r2SCAN meta-GGA predicts that Ga2AlAs2Sb in Imm2 (-2.25% strain along [100], no Poisson relaxation) has a strain energy Es of 5.477 meV per atom and an applied uniaxial stress (σ > 0 for tension) of -3.108 GPa.
DFT (PBEsol) gives Pb2STe in R-3m (under biaxial strain of +0.5% in the (11-20) plane) a strain energy Es of 0.417 meV per atom and a ⟨σ∥⟩ (tension positive) of 0.475 GPa.